First-principles data

## a Si dangling bond (backed by two Si and one O) near the interface of SiO2 on Si(001), 1.2 Å into the Si from interface 1, total charge 0, reaction: Si• + HCl → Si-Cl + H
HSE06 results
remark: one path at one site in one model; the released atom ends up bonded, not free; an end point may not be fully relaxed; the path dips below its start; not checked against measurements
initial-state energy relative to the isolated neutral dangling bond and gas-phase HCl: 0.51 eV

## Si dangling bond with two Ge back bonds and one O back bond near the interface between a HfO2/SiO2 stack and Si0.75Ge0.25(001) strained to the Si lattice constant, 0.4 Å into the Si0.75Ge0.25 from interface 4, the lower (001) face of Si0.75Ge0.25 against SiO2, total charge 0, reaction: Si• + HCl → Si-Cl + H
HSE06 results
remark: one path at one site in one model; the released atom ends up bonded, not free; not checked against measurements
initial-state energy relative to the isolated neutral dangling bond and gas-phase HCl: -0.27 eV
transition-state energy relative to the isolated neutral dangling bond and gas-phase HCl: 0.60 eV
reaction energy ΔE_r with non-interacting reactants and non-interacting products: 0.20 eV